Calculated properties

| Compound | Symmetry | Case | Theory | Remark | Result |
|---|---|---|---|---|---|
| O-covered Mo5Si3(110) surface with Si termination (atomic O adlayer) | - | A = 1.01 nm² | rev-vdW-DF2 | - | WF at 1.0 per nm² 4.95 eV; layer-averaged Bader charge of the adsorbates at a surface density of 1.0 nm⁻² -1.34 e; WF at 4.0 per nm² 5.09 eV; layer-averaged Bader charge of the adsorbates at a surface density of 4.0 nm⁻² -1.34 e; WF at 6.0 per nm² 5.15 eV; layer-averaged Bader charge of the adsorbates at a surface density of 6.0 nm⁻² -1.59 e |
| pair of neutral Be and Ni atoms in vacuum | - | state: lowest found, energy reference: free atoms | scalar-relativistic MP2 | not checked against measurements | energy relative to the separated atoms at R = 0.8 Å 41.80 eV; energy relative to the separated atoms at R = 0.9 Å 23.31 eV |
| reactant complex of the gas-phase reaction Hf(CH3O)(MeCp)2(CH3) + cyclo[OSiH2OSiH2] → Hf(OSiH2OSiH2OCH3)(MeCp)2(CH3) | - | singlet; second reactant: a molecular model of a siloxane ring of two Si; surface modeled: silica | ωB97X-D3(BJ) | - | relative entropy at 298 K and 1 bar (vs. separated reactants) -202.5 J/(mol K); length of the extra hafnium-silicon bond connecting the two reaction partners 3.05 Å; Hf-Si MBO (additional reactant–reactant bond) 0.29; length of the extra hafnium-hydrogen bond connecting the two reaction partners 2.04 Å; Hf-H MBO (additional reactant–reactant bond) 0.39; sum of Hirshfeld charges on the atoms of the first reactant 0.25 e |
| clean (0001) face of Al2O3 in the alpha phase | - | C atom (in C3H9Si; bonded to 3 H and Si; one of 3 alike) of the adsorbed product of the step SiMe3(NMe2) → SiMe3* + NMe2*, coverage 0.73 × 10¹⁴ cm⁻² | r²SCAN on r²SCAN+rVV10 geometries | the product may have lower forms | atoms-in-molecules (AIM) charge on C in the ground state -0.74 e; Q_Bader of C (final state, incl. core-hole charge) -1.43 e; ΔN_Bader of the adsorbate (core-hole state minus ground state, overestimates charge transfer) 0.10; initial-state C 1s CLS range over like atoms (max − min) 0.26 eV |
| amorphous ternary oxide containing indium and zinc in a mole ratio of 1 to 2 | - | O atom (neighbours Zn at 1.99 Å (which has 4 O), Zn at 2.01 Å (4 O), Zn at 2.02 Å (4 O), In at 2.05 Å (5 O); 2.55 Å from the defect) at an O vacancy (charge +1; the missing O was bonded to 2 In and 1 Zn; nearest metals Zn at 1.7 Å, In at 2.1 Å, In at 2.1 Å, Zn at 2.9 Å and Zn at 3.2 Å) | LAK on r²SCAN geometries | a learned potential made the glass; this form is never the stable one in HSE06 | s contribution to the local spin moment in the PAW sphere 0.003 electrons; spin-up minus spin-down p occupancy of the atom's PAW sphere 0.049 electrons |
| gas-phase reaction GaCl3(OH2) → GaCl3 + H2O | - | - | a collision-limit estimate on ωB97M-V//PBE0-D3(BJ) | not checked against measurements | log10 of the upper limit to the high-pressure-limit rate constant (s⁻¹) at 200 °C 7.8; log10 of the upper limit to the high-pressure-limit rate constant (s⁻¹) at 300 °C 9.3; log10 of the upper limit to the high-pressure-limit rate constant (s⁻¹) at 400 °C 10.3 |
| N on O's site in amorphous In-Zn oxide (In:Zn = 5:1) | - | at an O site originally bonded to Zn at 1.87 Å, Zn at 1.91 Å, In at 2.03 Å | HISS | a learned potential made the glass; not checked against measurements, and a related check on crystals missed; a single hole may be bound too weakly; one site in one model | transition level ε(0/+1) measured down from the CBM 0.72 eV; transition level ε(-1/0) measured down from the CBM 0.24 eV; transition level ε(0/+1) measured from the VBM 2.21 eV; transition level ε(-1/0) measured from the VBM 2.69 eV |
| monoclinic (P21/c) HfO2 with Y on 12.5% of the cation sites and compensating vacancies on 3.12% of the O sites, with the dopants filling adjacent cation planes in turn, normal to the polar phase's a axis | - | stress-free, Hf28Y4O62 cell | r2SCAN | not checked against measurements | computed electronic band gap (counting any defect levels) 4.19 eV |
| monoclinic hafnium oxide | - | Ti_{Hf} defect, ground-state structure at each charge state q | HSE06 | not checked against measurements | relaxation volume of the defect with charge 0 -5.1 Å3; dE_f/dε for biaxial strain in the (001) plane, tension positive, q = 0 109 meV/%; ∂E_form/∂ε for [100] uniaxial loading with free lateral relaxation, tensile strain positive, charge 0 32 meV/% |
| gas-phase dissociative ionization e⁻ + GaMe2(OiPr) → GaMe2⁺ + OiPr + 2 e⁻ | - | - | r²SCAN-D4//ωB97X-D3(BJ) | not checked against measurements | thermochemical threshold at 0 K 9.94 eV |
| 4H-silicon carbide | P63mc | Mo_{C} defect, Wyckoff 2b site, 4-fold coordinated by Si, mean neighbour distance 1.88 Å | r²SCAN with HSE06 band edges | less sure for a partly filled d or f shell; the host's gap may be too narrow | transition level ε(+1/+2) measured from the VBM 1.30 eV; transition level ε(+1/+2) measured down from the CBM 1.84 eV; transition level ε(0/+1) measured from the VBM 1.81 eV; transition level ε(0/+1) measured down from the CBM 1.33 eV; transition level ε(-1/0) measured from the VBM 3.02 eV; transition level ε(-1/0) measured down from the CBM 0.12 eV |
| pair of neutral Na and V atoms in vacuum | - | energies in the center-of-mass system, collision at zero impact parameter, lowest state found | scalar-relativistic LDA | not checked against measurements | minimum internuclear distance at a collision energy of 1 eV 1.890 Å; minimum internuclear distance at a collision energy of 3 eV 1.661 Å; minimum internuclear distance at a collision energy of 10 eV 1.376 Å; minimum internuclear distance at a collision energy of 30 eV 1.135 Å; minimum internuclear distance at a collision energy of 100 eV 0.853 Å; minimum internuclear distance at a collision energy of 300 eV 0.604 Å |
| perovskite SrTiO3 | - | (001) film at +1% biaxial strain, space group Ima2, pseudocubic axes a ≤ b | PBEsol | the same calculation in r2SCAN+rVV10 missed its lab check; the cell is polar, so this may be a frozen ferroelectric's response; r2SCAN+rVV10 missed a lab check of how strain shifts anatase's soft mode; omits the quantum motion that keeps real SrTiO3 non-polar | a-axis soft-mode frequency 32 1/cm; soft-mode frequency (E ∥ b) 32 1/cm; soft-mode frequency along the c axis 46 1/cm; soft-mode dielectric strength normalised to the sum over all polar phonons (E ∥ a) 0.42; proportion of the ionic dielectric response along b arising from the soft phonon 0.43; fractional soft-mode contribution to ε_ion along c 0.29 |
| gas-phase reaction Bi(iPr)3 → BiH(iPr)2 + propene | - | - | transition-state theory on ωB97M-V | not checked against measurements | lg(k∞/s⁻¹) at T = 200 °C -12.4; lg(k∞/s⁻¹) at T = 300 °C -7.9; lg(k∞/s⁻¹) at T = 400 °C -4.7 |
| CO/β-Mo2N(001) adsorption system, bare surface | - | not dissociated, surface concentration 0.69E14 cm-2 | r²SCAN+rVV10 | the surface is metastable, as it has a lower form | surface distortion energy 0.36 eV; adsorbate deformation energy 0.94 eV; ΔE_int of the deformed adsorbate and slab -3.33 eV; nonlocal dispersion component of E_ads -0.20 eV; change in zero-point vibrational energy on adsorption 0.04 eV; maximum adsorbate vibrational wavenumber (harmonic approximation) 1330 1/cm |
| the aqueous cleavage of the Zr-N bond of Zr(OH)3-NH2 (a cluster model of the oxidised surface of a nitride of Zr) by HF2⁻ | - | 3 further explicit waters, etchant at 1 mol/L, a path on which the metal first binds the new group | ωB97M-V/C-PCM//B3LYP-D4 | this method missed its lab check; the metal has fewer neighbors than in many solids, so may react far more easily than its film; the metal may hold too few waters; ωB97M-V's barriers on metals are below measured ones | Gibbs free energy of activation ΔG‡ at 25 °C for the greatest climb from the reactants or any previously reached minimum 56.5 kJ/mol; log10(k_Eyring/s⁻¹) per bond at 25 °C with 1 mol/L etchant 2.9 |
| monoclinic P21/c HfO2 with 18.8% cation-site Lu doping and 4.69% of O sites vacant for charge compensation | - | cell and ions relaxed to zero stress, single Hf26Lu6O61 SQS cell | r²SCAN+rVV10 | - | mean Bader charge on Lu atoms 2.21 e; mean Bader charge on Hf atoms 2.71 e; mean Bader charge on O atoms -1.37 e |
| a-InGaZnO4 slab with 6.9 surface OH per nm² | - | full inhibitor layer of butanethiol (bound by BuSH + OH* → C4H9S* + H2O), surface cell area 1.16 nm², 5.2 molecules nm⁻² | rev-vdW-DF2//r²SCAN+rVV10 | r2SCAN+rVV10 missed its lab check on layers' densities and losses; one patch of a glass that a learned potential made; the slab has a lower form | mean ΔE_rxn per molecule -0.48 eV; ΔE_rxn for re-adsorbing the most weakly bound molecule -0.12 eV |
| a-Ta2O5 slab with 4.7 surface OH per nm² | - | reaction O-H* + RuCp2 → O-Ru(C5H5)* + CpH (RuCp2 = bis(cyclopentadienyl)ruthenium), lateral cell area 1.27 nm², under 10 Pa of gas | transition-state theory on optB88-vdW//r²SCAN+rVV10 | r2SCAN+rVV10 missed its lab check on sticking probabilities; one patch of a glass that a learned potential made; the slab has a lower form | Arrhenius E_a of the reaction from the adsorbed state at 250 °C 1.18 eV; log10 of the rate constant from the adsorbed state in s⁻¹ at 250 °C 0.7; lg(k_rev/s⁻¹), T = 250 °C 9.1; log10 of the fraction of impinging molecules that react at 250 °C -9.3 |
| In-Ga-Zn oxide (amorphous, 4:2:3 metal atomic ratio) | - | metal with a share of the trapped electrons at interstitial H (charge -1; with two electrons trapped on metals) | LAK ΔSCF on r²SCAN geometries | not checked against measurements; a learned potential made the glass; most sites may ionize in a larger cell; some sites include a lasting rearrangement of the glass; most sites are probably less stable than at charge +1 | 1σ width of the In 3d core-level shift (CLS) distribution for the 28 sites where that species is In 0.30 eV; 1σ width of the Zn 2p core-level shift (CLS) distribution for the 5 sites where that species is Zn 0.33 eV |
| polar orthorhombic (Pca21) Hf0.5Zr0.5O2 with Lu on 12.5% of the cation sites and compensating vacancies on 3.12% of the O sites | - | stress-free, one quasi-random Hf14Zr14Lu4O62 cell | PBEsol | not checked against measurements | Hill average of the bulk modulus, K_H 205 GPa; shear modulus G (VRH) 87 GPa |
| pair of neutral Sr and Au atoms in vacuum | - | state: lowest found, energy reference: free atoms | scalar-relativistic PBE0 | not checked against measurements | energy relative to the separated atoms at R = 2.4 Å -1.777 eV |
| silicon | - | Zn_{Si} defect, N↑ − N↓ equivalent to 2 μB at q = 0 and 1 μB at q = -1 | r2SCAN | the spin is unsure; such values missed their lab check | Franck–Condon energy E_FC in final charge state 0, from the ground-state geometry of initial charge state -1 0.04 eV; Huang–Rhys factor in charge state 0, starting from the geometry of charge state -1 1.9; ħω_eff, charge state q = 0, along the 0/-1 configuration coordinate 20 meV; Franck–Condon energy E_FC in final charge state -1, from the ground-state geometry of initial charge state 0 0.04 eV; Huang–Rhys factor in charge state -1, starting from the geometry of charge state 0 1.9; ħω_eff, charge state q = -1, along the 0/-1 configuration coordinate 22 meV |
| α-cristobalite SiO2(101) surface with 4.9 single silanol groups/nm² | - | reaction O-GaMe2* + NH2 → O-GaMe(CH2)* + NH3 (hydrogen abstraction by a radical; following O-H* + GaMe3 → O-GaMe2* + CH4; the grafted Ga is bonded to one O and one OH of the surface), simulation cell of area 1.63 nm² | rev-vdW-DF2//r²SCAN+rVV10 | not checked against measurements | ΔE from infinitely separated reactants to infinitely separated products -0.32 eV; ΔE (separated reactants → adsorbed products, before desorption) -0.97 eV; volatile by-product desorption energy 0.64 eV |
| CF_ad → C_ad + F_ad on the (0001) surface of Ru | - | - | harmonic transition-state theory on optB88-vdW//rev-vdW-DF2 | the same calculation in rev-vdW-DF2 missed its lab check on barriers | base-10 logarithm of the forward reaction rate constant in s⁻¹ at 200 °C 3.1; base-10 logarithm of the forward reaction rate constant in s⁻¹ at 300 °C 4.8; base-10 logarithm of the forward reaction rate constant in s⁻¹ at 400 °C 6.0; lg(k_rev/s⁻¹) at 300 °C, site-normalised, unit coverages 1.2 |
| bare TiN(100) | - | reaction HfCpCl3 → Hf(C5H5)Cl2* + Cl* (HfCpCl3 = trichloro(cyclopentadienyl)hafnium), 1.16 nm² cell, gas at 10 Pa | transition-state theory on optB88-vdW//r²SCAN+rVV10 | r2SCAN+rVV10 missed its lab check on sticking probabilities; the product can fall back, so it assumes a further step that takes 1 s | log10 of the net rate per site in s⁻¹ at 150 °C, ignoring competing reactions -0.8; log10 of the net rate per site in s⁻¹ at 250 °C, ignoring competing reactions -0.4; log10 of the net rate per site in s⁻¹ at 350 °C, ignoring competing reactions -0.2; log10 of the net rate per site in s⁻¹ at 450 °C, ignoring competing reactions -0.1 |
| wurtzite AlN with B on 8.33% of the cation sites | - | (0001) film at -2% biaxial strain, one quasi-random Al44B4N48 cell, uniform polarization reversal through the layered hexagonal structure | r²SCAN+rVV10 | not checked against measurements | polarization switching barrier 527.4 meV per formula unit; energy difference between the reversed and initial states at fixed dopant positions 0.0 meV per formula unit |
| titanium disilicide | Fddd | Pd_{Si} defect, a shortest, b intermediate, c longest | r2SCAN | - | defect relaxation volume (192-site supercell) 6.1 Å3; separation between the defect atom and its nearest Si neighbour 2.52 Å; net atomic charge of the Pd defect atom from Bader analysis -0.91 e |
| amorphous Ga2O3 | - | O atom (bonded to 3 Ga at 1.84 to 2.01 Å) (the lower in coupling of 2 such), defect-free, quenched sample 3 | LAK on r²SCAN geometries | such values missed their lab check; a learned potential made the glass | nuclear quadrupole coupling constant C_Q of ¹⁷O 4.75 MHz |
| gaseous Ti(NEtMe)2⁻ | - | doublet, anion of: bis(ethylmethylamido)titanium | B2GP-PLYP-D3(BJ)//ωB97X-D3(BJ) | - | relative electronic energy of the quartet state (doublet = 0) 0.22 eV |
| I atom elimination from RuI(CO)4 upon gas-phase electron capture to leave the Ru(CO)4⁻ anion | - | - | PBE0-D3(BJ)//ωB97X-D3(BJ) | not checked against measurements | thermochemical threshold at 0 K 0.08 eV |
| copper (110) surface, bare before adsorption, with 5.6 × 10¹⁴ F atoms/cm² adsorbed | - | reaction F(g) → F(surface), cell area 0.72 nm² | r²SCAN+rVV10 | this method missed its lab check | average ΔE of reaction over the coverage range from zero to the present coverage -4.29 eV |